crystal; space group; case; method; remark; result
Ga_As substitutional defect near the Al2O3/In0.5Ga0.5As(001) interface (cation-terminated In0.5Ga0.5As face); -; 2.6 Å into the In0.5Ga0.5As from interface 1, the upper cation-terminated (001) face of In0.5Ga0.5As against Al2O3, site bonded to 2 Ga + 2 In; HISS; "one site in one model; one charge is only metastable; includes a wider rearrangement of the stack; not converged with the cell's size; the same calculation in HSE06 missed its lab check"; "defect transition level (0/-1) above E_V of In0.5Ga0.5As 1.52 eV; defect transition level (0/-2) above E_V of In0.5Ga0.5As 1.32 eV"
amorphous SiO2 on an amorphous InGaZnO4 substrate; -; "interstitial O (charge +2; 6.2 Å into the amorphous InGaZnO4 from the interface; nearest its centre are O at 0.0 Å, O at 1.4 Å and Zn at 2.0 Å) in a stack"; PBEsol on HSE06 geometries; "atoms' shifts narrowly missed their lab check; one small model of the interface; includes a wider rearrangement of the stack; an unsure alignment; atoms move off their sites"; "defect-induced O 1s BE shift in the initial-state approximation (one atom, 1.4 Å from the defect center) 4.64 eV; defect-induced Zn 2p BE shift in the initial-state approximation (one atom, 2.0 Å from the defect center) 0.38 eV; defect-induced O 1s BE shift in the initial-state approximation (one atom, 2.3 Å from the defect center) 2.38 eV; defect-induced In 3d BE shift in the initial-state approximation (one atom, 2.3 Å from the defect center) 0.52 eV; defect-induced In 3d BE shift in the initial-state approximation (one atom, 2.7 Å from the defect center) 0.56 eV; defect-induced O 1s BE shift in the initial-state approximation (one atom, 2.9 Å from the defect center) 0.48 eV"
hydroxylated α-cristobalite SiO2(101) (single silanols, 4.9 OH/nm²); -; "O atom (in C3H9O4Si; bonded to H and O; donating an H bond to O) of the adsorbed product of the step O-SiHMe(OEt)* + O3 → O-SiMe(OEt)(OOOH)* (earlier: SiHMe(OEt)2 binds at O-H and loses OEt as EtOH), surface coverage 0.61 nm⁻²"; HSE06 ΔSCF on r2SCAN+rVV10 geometries; "its lab check passed, but had no case like this; the product may have lower forms; less sure, as electrons probably drifted into a level that the hole pulls down"; "O 1s binding energy (referenced to the vacuum level of the adsorbate-free surface, calibrated to one measured line) 539.78 eV; O 1s chemical shift referenced to the substrate's own O 1s line 1.83 eV"
bare GaAs(111)A(2×2) slab; -; "reaction AsH3(g) → AsH2* + H* (dissociative adsorption; AsH2 goes to the Ga atom and H to the As atom) at two bonded surface atoms (bare Ga and bare As), 1.66 nm² surface cell"; rev-vdW-DF2//r2SCAN+rVV10; r2SCAN+rVV10 missed its lab check on barriers; "barrier height referenced to the adsorbed state 1.05 eV; E_TS − E(separated reactants) 0.74 eV; reverse barrier 1.03 eV; maximum uphill energy along the reaction pathway, from any state to any later one 1.05 eV"
CuH* on Al/Cu-terminated η2-CuAl(001), Miller indices in the b < c < a setting; -; -; rev-vdW-DF2; -; "nearest surface Al distance from adsorbate Cu 2.48 Å; d_min(Cu_ads-Cu_surf) 2.50 Å; nearest surface Al distance from adsorbate H 1.77 Å; r(Cu–H) within the adsorbate 1.63 Å"
c-elemental silicon; -; platinum–sulfur defect pair (Pt_Si–S_Si), total magnetic moment 1 μB for q = -1 and 0 μB for q = -2, metastable configuration at q = -1; DD-r2SCAN; "it has rearranged away from the named sites; one charge is never the lowest (negative U); such barriers missed their lab check, and real ones can be far lower"; E_b,n (classical, CC diagram, q = -1 before capture) 0.48 eV
α-aluminum(III) oxide; R-3c, #167; gallium–lanthanum defect pair (Ga_Al–La_Al), lowest-energy configuration for each charge state; DD-r2SCAN; not checked against measurements; "relaxation volume for q = -2, E_F at the VBM 31.8 Å3; relaxation volume (charge state -2, electron reservoir at the CBM) 15.7 Å3; dE_f/dε_∥ ((001) biaxial strain, tension positive, charge state -2, E_F = E_VBM) -1332 meV/%; strain sensitivity of the defect formation energy under [100] uniaxial tensile stress, signed minimum over orientations (q = -2, Fermi level at VBM) -535 meV/%; maximum strain derivative of the defect formation energy over orientations, uniaxial tension along [100], charge state -2, Fermi level at the VBM -393 meV/%"
Zr-doped MgZnO2 (Pmc2₁), 12.5% Zr_Zn, 2.6×10²¹ cm⁻³; -; chemically ordered alloy, periodic neutral impurities, r2SCAN lattice of the undoped host, spin-orbit coupling neglected; TASK on r2SCAN geometries; "not checked against measurements; the host is distorted throughout the cell"; theoretical gap between occupied and unoccupied bands of the doped supercell at the sampled k-points 2.765 eV
3.0×10²¹ cm⁻³ V-doped SiC (polytype 4H, P63mc, Si-site dopant fraction 6.25%); -; periodic array of neutral dopants, site beside 4 C (quasi-cubic), at the undoped r2SCAN lattice, no spin-orbit coupling; LAK on r2SCAN geometries; not checked against measurements; "shift upon doping of the lowest component of the split minority-spin CBM -0.167 eV; spectral weight, lowest split CBM level (minority spin) 19 %; ΔE_CBM (doped − undoped, 2nd-lowest sublevel, minority spin) -0.112 eV; spectral weight of the second-lowest-energy component of the split conduction band minimum in the minority-spin channel 51 %; shift on doping of the third-lowest level of the split conduction band edge (minority spin) 0.250 eV; share of spectral weight in the third-lowest sublevel of the split CBM, minority spin 12 %"
hafnium(III) nitride (HfN); Fm-3m, #225; interstitial bromine atom (Br_i), lowest-energy site, kick-out configuration: Br on N site with the N atom ejected, Br coordinated by 4 N and 6 Hf, host N off lattice sites; DFT (r2SCAN); rough, from a coarse k-mesh; relaxation volume 28.1 Å3
(Bi, Na) co-doped BaTiO3 perovskite (1 Bi and 1 Na on Ba sites per 8 f.u.); -; stress-free monoclinic Cm phase, most stable ordering found, pseudocubic frame with a ≤ b ≤ c; PBEsol on r2SCAN+rVV10 geometries; "not checked against measurements; functionals give different space groups"; "average Born effective charge of O along the a axis -3.13 e; mean O BEC along b -3.13 e; Born effective charge along c averaged over all O ions -2.67 e"
monoclinic hafnium(IV) oxide; -; magnesium–lithium defect pair (Mg_Hf–Li_i), q = -1; DFT (r2SCAN); such values missed their lab check, which had only other elements; "defect-induced change in the 4f binding energy of one hafnium atom 3.1 Å from the center of the defect (initial-state model, relative to the perfect crystal) -0.30 eV; defect-induced change in the 4f binding energy of one hafnium atom 3.3 Å from the center of the defect (initial-state model, relative to the perfect crystal) -0.24 eV; defect-induced change in the 4f binding energy of one hafnium atom 3.5 Å from the center of the defect (initial-state model, relative to the perfect crystal) -0.13 eV; defect-induced change in the 4f binding energy of one hafnium atom 3.8 Å from the center of the defect (initial-state model, relative to the perfect crystal) -0.06 eV; defect-induced change in the 4f binding energy of one hafnium atom 4.1 Å from the center of the defect (initial-state model, relative to the perfect crystal) -0.35 eV"
amorphous In2O3; -; "O atom (bonded to 3 In; to 4 In without the defect; 2.54 Å from the defect) at an O vacancy (charge +2; the missing O was bonded to 3 In; nearest metals In at 2.2 Å, In at 2.4 Å, In at 2.6 Å, In at 3.0 Å and In at 3.4 Å)"; DFT (r2SCAN); "not checked against measurements; a learned potential made the glass; without the cell's charged background, about 0.2 eV higher per unit of positive charge; with the core hole its sign may differ"; "O 1s XPS binding energy shift (initial-state approximation) referenced to the mean of all O sites in the defect-free film 0.35 eV; initial-state oxygen 1s core-electron binding energy minus that of the same atom without the defect 0.27 eV"
ZnMgO2; Pmc21, #26; substitutional boron on the oxygen site (B_O), ordered alloy, 2a site coordinated by 2 Mg and 2 Zn at an average distance of 1.98 Å; G0W0@r2SCAN + r2SCAN relaxation energies; "the host's gap may be too narrow; not converged with the cell's size; not checked against measurements"; ε(2+/+) − E_v 3.35 eV
Ga2O3 cluster model GaCl2(H2O)-OGa(OH)2(H2O) in the intermediate state of its Ga–O bond-breaking reaction with F⁻ in water; -; "3 further explicit waters, etchant at 1 mol/L, a path on which the metal first binds the new group; at this point: with the bond whole and a new group other than water on the metal"; B3LYP-D4/C-PCM; -; "Ga–O_LG distance (LG: leaving group) 1.871 Å; Ga-F bond length (entering group) 1.830 Å; bond angle between the newly attached and departing groups 107 °"
4H-carborundum; -; substitutional tin on the silicon site (Sn_Si), 4H polytype, Si(h) site, q = 0; HSE06 (partly with r2SCAN force constants) + T-matrix; "not checked against measurements; from a small supercell, whose images affect the defect strongly"; f_res,min from the phonon scattering phase shifts, sharp or broad resonance 4.8 THz